| crystal | symmetry | case | method | result |
|---|---|---|---|---|
| D03-ordered AlFe₃ | - | ruthenium atom occupying an aluminum lattice site, 1 in 8 | DFT-PBEsol | density of states within about 0.4 eV of the Fermi level 1.061 states/eV per atom; spin polarisation near the Fermi level -11.57 %; net spin moment of the cell 46.47 μB; largest spin moment on one atom 2.351 μB |
| hexagonal intermetallic Rh₅Pt | P-62m | neutral rhodium antisite on the platinum site, 36-atom cell, Rh-rich | DFT-PBEsol | defect formation energy 0.2 eV |